Calculated properties

Task: estimate the HISS result for a (100) thin film of ordered Hf0.5Zr0.5SnS4 (about 12 Å thick, with Te for the outermost S).
Answer: electron affinity 5.06 eV

Q: What does r2SCAN+SOC give for the point defect Ba(Ca) in orthorhombic SrCaInN in No. 63 (1 in 8) (remark: doubtful: it includes the strain energy of another functional's geometry)?
A: The substitution energy E_sub is 1.03 eV.

Task: estimate the GAM result for the point defect Al(Si) in cubic Sc3SiC in No. 221 (1 in 7).
Answer: electronic DOS in a window of about ±0.4 eV centered on the Fermi energy 0.399 states/eV per atom

Q: What does GGA-PBEsol give for Rb2NaAs in P63/mmc?
A: The arithmetic mean of the Voigt and Reuss shear moduli is 8.92 GPa, the Young's modulus (Voigt–Reuss–Hill average) is 22.26 GPa, the second-order elastic constant C11 is 29.82 GPa, the second-order elastic constant C12 is 10.81 GPa, the second-order elastic constant C13 is 8.62 GPa and the second-order elastic constant C33 is 19.63 GPa.

Q: What does MS1 give for the (101) surface of Rb2OsO4 in I-42m (10.2 Å film)?
A: The electron affinity is 2.72 eV.

Q: What does HSE give for the point defect Hf(Nb) in tetragonal Nb4Mo5 in No. 139 (1 in 12)?
A: The substitution energy E_sub is 0.54 eV.

Task: estimate the PET-OMAD-S+D3(BJ) (machine-learned potential) result for orthorhombic CuAgGa4As2Te4 in No. 21.
Answer: transverse sound velocity v_t of the polycrystalline aggregate 2.000 km/s and Debye temperature from elastic wave velocities 226.6 K

Q: What does MACE-MPA-0+D3(BJ) (machine-learned potential) give for monoclinic Ba2Bi3SbO8 in No. 8?
A: The formation energy is -1.94 eV atom⁻¹.

Q: What does GGA-PBEsol give for VW3N4 in Imm2 (remark: without LO-TO splitting)?
A: The ω_max(Γ) is 625 cm^-1.

Task: estimate the HSE result for the (110) surface of Zr2Ni2GeSb in I-42d (4.2 Å film) (remark: doubtful: it includes the strain energy of another functional's geometry).
Answer: surface energy per unit area 1.75 J m⁻²

Task: estimate the LDA result for the (100) surface of Zr2TiN in Immm (9.9 Å film) (remark: doubtful: it includes the strain energy of another functional's geometry).
Answer: surface energy per unit area 2.49 J m⁻²

Q: What does EAM (force field) give for the (100) surface of tetragonal PtAu3 in No. 139 (8.2 Å film)?
A: The surface energy per unit area is 0.64 J m⁻².